According to r2SCAN meta-GGA, an O atom (bonded to 3 Ga; 2.69 Å from the defect) at an O vacancy holding one H (charge +1; as H on metal; the missing O was bonded to 2 Ga and 1 Zn; nearest metals Ga at 1.8 Å, Ga at 2.2 Å, Zn at 2.4 Å, Ga at 2.9 Å and Ga at 3.1 Å) in amorphous ternary oxide containing gallium and zinc in a mole ratio of 5 to 1 (remark: such values missed their lab check; a learned potential made the glass) has a ¹⁷O QCC (C_Q) of 5.98 MHz and a quadrupolar asymmetry of 0.32.
According to LAK on r2SCAN geometries, an O atom (neighbours Ga at 1.85 Å (which has 4 O), Zn at 2.06 Å (3 O), In at 2.12 Å (5 O), Zn at 2.16 Å (4 O); 2.47 Å from the defect) at an O vacancy (charge 0; the missing O was bonded to 1 Ga and 2 Zn; nearest metals Ga at 1.4 Å, Zn at 1.5 Å, Zn at 2.1 Å, Zn at 3.1 Å and In at 3.5 Å) in non-crystalline In–Ga–Zn oxide with [In]:[Ga]:[Zn] = 2:1:3 (remark: such values missed their lab check; a learned potential made the glass) has a ¹⁷O QCC (C_Q) of 3.45 MHz and a quadrupolar asymmetry of 0.49.
At the r2SCAN meta-GGA level, an O atom (bonded to 3 Ga; 2.34 Å from the defect) at interstitial H (charge -1; as H on metal; nearest metals Ga at 1.6 Å, Ga at 2.1 Å, In at 2.9 Å, Ga at 3.0 Å and Ga at 3.0 Å) in amorphous ternary oxide containing indium and gallium in a mole ratio of 1 to 5 (remark: such values missed their lab check; a learned potential made the glass; usually not the lowest form at this charge) shows a ¹⁷O QCC (C_Q) of 5.45 MHz and a quadrupolar asymmetry of 0.29.
At the HSE06 on r2SCAN geometries level, an O atom (neighbours Zn at 1.93 Å (which has 3 O), Zn at 2.05 Å (5 O), Ga at 2.06 Å (5 O), In at 2.19 Å (5 O); 2.49 Å from the defect) at an O vacancy holding one H (charge +1; as H on metal; the missing O was bonded to 1 In, 1 Ga and 1 Zn; nearest metals Ga at 1.7 Å, Zn at 1.8 Å, In at 2.3 Å, Zn at 3.4 Å and In at 3.5 Å) in non-crystalline In–Ga–Zn oxide with [In]:[Ga]:[Zn] = 5:1:3 (remark: such values missed their lab check; a learned potential made the glass) shows a ¹⁷O QCC (C_Q) of 2.50 MHz and a quadrupolar asymmetry of 0.41.